{"compound": "RbCs2Cu3P2", "space_group": "R-3m, No. 166", "method": "DFT-PBEsol", "low-frequency dielectric constant": 13.9}
{"compound": "ordered Sn0.5Ge0.5S2", "space_group": "P222_1, No. 17", "system": "m/n superlattice, m = 2, n = 2", "method": "DFT-PBEsol", "low-frequency dielectric constant": 9.8}